Formula; System; Functional; Remark; Result
5-layer stack of BN in Ab Ba Ac Ca Ac stacking; stacking listed bottom to top, anions in uppercase; optB86b-vdW; not checked against measurements; calculated band gap 4.11 eV
Pca2₁ Hf₀.₅Zr₀.₅O₂ with 6.25% Ti on the cation sites; (111) film, εxx = εyy = 0%, single SQS cell (Hf₁₅Zr₁₅Ti₂O₆₄), lowest unconstrained switching pathway found, 32 f.u. switched; HSE06 on r2SCAN+rVV10 geometries; -; calculated band gap (at the transition state) 5.09 eV
the 180° domain wall on (100) in polar orthorhombic (Pca21) Hf0.5Zr0.5O2; with the tetragonal pattern reversed and the polar layers in register, cations ordered in planes that alternate along c, at -2% biaxial strain across the polar axis; r2SCAN+rVV10; not checked against measurements; "calculated band gap (of a single domain, on the supercell's k-mesh) 4.53 eV; calculated band gap (with the walls, on the supercell's k-mesh) 4.37 eV; valence band edge relative to a single domain's 0.12 eV; conduction band edge relative to a single domain's -0.04 eV"
untwisted double-layer WS₂ with staggered AbA BcB stacking order; under -1% biaxial strain, stacking listed bottom to top, anions in uppercase; r2SCAN+rVV10; not checked against measurements; calculated band gap 1.67 eV